Simulation summary

the aqueous conversion of [Ge(C2H5NO2)(OH)(H2O)]⁺ (trigonal pyramidal, singlet, ligand bound by 1 carboxyl O, protonated at amine N) to [Ge(C2H4NO2)(H2O)2]⁺ (seesaw, singlet, ligand bound by 1 amine N and 1 carboxyl O), balanced by liquid water; ligand, in any protonation state: glycinate / ωB97M-V/SMD//B3LYP-D4 with 12 explicit outer waters and a learned potential's vibrations (remark: not checked against measurements; unsure by about 10 kJ/mol) / standard Gibbs free energy change at 25 °C 17.0 kJ/mol
aqueous conversion of [Sb(C6H4O7)(H2O)2]⁻ (roughly square pyramidal, singlet, ligand bound by 1 alcohol O and 2 carboxyl O) to [Sb(C6H5O7)(OH)]⁻ (seesaw, singlet, ligand bound by 1 alcohol O and 2 carboxyl O, protonated at carboxyl O), balanced by liquid water; ligand, in any protonation state: citrate / PBE0-D3(BJ)/SMD//B3LYP-D4 with no outer waters (remark: not checked against measurements) / standard Gibbs free energy change at 25 °C -9.9 kJ/mol